Computed values

RuPt3 (P4/mmm, no. 123) was studied in SCAN+rVV10, where its density of states within about 0.2 eV of the Fermi level equals 1.122 states/eV per atom and its mean Fermi velocity equals 4.187 10⁵ m/s. Within hybrid DFT (HSE06), Ru2IrNi2Al5 (P4mm) (-3% uniaxial strain along [100]) is found to have a density of states within about 0.2 eV of the Fermi level of 0.275 states/eV per atom. Within OFR2, NiSi (P4/nmm) is found to have a density of states within about 0.2 eV of the Fermi level of 0.281 states/eV per atom and a mean Fermi velocity of 5.758 10⁵ m/s. B20 PtAl (-0.8% biaxial strain in the (111) plane) was studied in WC, where its density of states within about 0.2 eV of the Fermi level equals 0.206 states/eV per atom. yttrium dialuminide (P6/mmm, no. 191) was studied in BLYP, where its density of states within about 0.2 eV of the Fermi level equals 0.461 states/eV per atom and its mean Fermi velocity equals 5.584 10⁵ m/s. TiNi2Ge (P6_3/mmc, no. 194) was studied in DFT (r2SCAN), where its density of states within about 0.2 eV of the Fermi level equals 0.686 states/eV per atom. Pd4AgAl5 (P4/mmm) was studied in DFT (r2SCAN), where its density of states within about 0.2 eV of the Fermi level equals 0.277 states/eV per atom. Ti3Al5 (Fmm2, no. 42) was studied in OFR2, where its density of states within about 0.2 eV of the Fermi level equals 0.911 states/eV per atom. Sc4As3S (Cmmm) (-2% biaxial strain in the (001) plane) was studied in DFT (r2SCAN), where its density of states within about 0.2 eV of the Fermi level equals 0.226 states/eV per atom, its energy relative to the unstrained cell equals 10.43 meV/atom and its mean in-plane stress, positive in tension equals -4.339 GPa. Within BEEF-vdW, Ge3Si2C (I-4m2, no. 119) (at 2.5 GPa) is found to have a density of states within about 0.2 eV of the Fermi level of 0.033 states/eV per atom. Within MS2, ZrRhAl5 (P4/mmm, no. 123) is found to have a density of states within about 0.2 eV of the Fermi level of 0.325 states/eV per atom. Within DFT (PBEsol), Mn5Ge (P-3m1) is found to have a density of states within about 0.2 eV of the Fermi level of 1.287 states/eV per atom, a spin polarisation near the Fermi level of 90.69 %, a shear modulus (Hill average) of 53.78 GPa, a Young's modulus (Hill average) of 147.2 GPa, an elastic constant C11 of 318.5 GPa and an elastic constant C12 of 150.1 GPa. VNbC2 (I41/amd) (on the lattice of TaNbC2) was studied in DFT (PBEsol), where its density of states within about 0.2 eV of the Fermi level equals 0.583 states/eV per atom. La2GaAl (R3m) was studied in rVV10, where its density of states within about 0.2 eV of the Fermi level equals 0.705 states/eV per atom and its mean Fermi velocity equals 3.524 10⁵ m/s. Mo6PtIr (Pm-3, no. 200) was studied in DFT (LDA), where its density of states within about 0.2 eV of the Fermi level equals 1.204 states/eV per atom. D022-Mn3Ga (+1% uniaxial strain along [001]) was studied in DFT (LDA), where its density of states within about 0.2 eV of the Fermi level equals 0.740 states/eV per atom, its mean Fermi velocity equals 2.889 10⁵ m/s, its spin polarisation near the Fermi level equals -63.33 % and its largest spin moment on one atom equals 3.469 μB. In experiments on unstrained Mn3Ga (D0_22, I4/mmm), the ordered moment is 3.29 μB (for Mn, 2b site, total magnitude, tilted 21 deg from c-axis, neutron diffraction). Ni2CuAl (Pmmm, no. 47) was studied in hybrid DFT (HSE06), where its density of states within about 0.2 eV of the Fermi level equals 0.227 states/eV per atom and its mean Fermi velocity equals 8.082 10⁵ m/s. Within hybrid DFT (HSE06), MgCuAl (Imma, no. 74) (at 10 GPa) is found to have a density of states within about 0.2 eV of the Fermi level of 0.184 states/eV per atom. Within DFT (PBEsol), V2IrC (R3m, no. 160) (+0.5% uniaxial strain along [11-20]) is found to have a density of states within about 0.2 eV of the Fermi level of 0.586 states/eV per atom, a mean Fermi velocity of 3.063 10⁵ m/s, an energy relative to the unstrained cell of 0.393 meV/atom and a uniaxial stress, positive in tension of 2.084 GPa. Nb4InC2P (P-6m2, no. 187) was studied in TM, where its density of states within about 0.2 eV of the Fermi level equals 0.423 states/eV per atom. Within DFT (PBEsol), Ba4AgZn (P4/mmm, no. 123) is found to have a density of states within about 0.2 eV of the Fermi level of 1.121 states/eV per atom, a shear modulus (Hill average) of 10.45 GPa, a Young's modulus (Hill average) of 25.82 GPa, an elastic constant C11 of 35.88 GPa, an elastic constant C12 of 9.66 GPa and an elastic constant C13 of 8.30 GPa. Mg6Pd2Ga (P-3m1, no. 164) was studied in WC, where its density of states within about 0.2 eV of the Fermi level equals 0.293 states/eV per atom. BaMg3La2 (P4/mmm, no. 123) was studied in OFR2, where its density of states within about 0.2 eV of the Fermi level equals 0.964 states/eV per atom. Within r2SCAN-L, Ti3Zr (P-6m2) is found to have a density of states within about 0.2 eV of the Fermi level of 1.027 states/eV per atom and a mean Fermi velocity of 2.378 10⁵ m/s. Within r2SCAN+rVV10, NbSTe (P3m1) (on the lattice of VSTe) is found to have a density of states within about 0.2 eV of the Fermi level of 0.762 states/eV per atom. Within DFT (LDA), Ta3Ru2In3 (P-62m, no. 189) is found to have a density of states within about 0.2 eV of the Fermi level of 0.440 states/eV per atom. Within optB88-vdW, Sc6O (P-31m, no. 162) (at 1.5 GPa) is found to have a density of states within about 0.2 eV of the Fermi level of 1.472 states/eV per atom. Within PBEsol+SOC, NaGaVO4 (I-4, no. 82) is found to have a density of states within about 0.2 eV of the Fermi level of 0.587 states/eV per atom, a largest spin moment on one atom of 0.909 μB and a largest orbital moment on one atom, in size of 0.030 μB. Within DFT (LDA), HfGaAl (Imma, no. 74) is found to have a density of states within about 0.2 eV of the Fermi level of 0.309 states/eV per atom. Within TM, Mg2NiCu3 (R-3m, no. 166) is found to have a density of states within about 0.2 eV of the Fermi level of 0.362 states/eV per atom. Within DFT (LDA), NbTiB4 (P6/mmm) (on the lattice of ZrTiB4) is found to have a density of states within about 0.2 eV of the Fermi level of 0.267 states/eV per atom. Within r2SCAN+SOC, InGa3P3Bi (R3m) is found to have a density of states within about 0.2 eV of the Fermi level of 0.064 states/eV per atom.